Computed values

crystal; space group; system; method; calculated VBM–CBM gap [eV]
RhNi2Cu2Al5; No. 99; -1% biaxial strain parallel to (001); HSE06; 0.0
Sb2Ga2S3Te3; No. 160; -; vdW-DF-cx; 0.0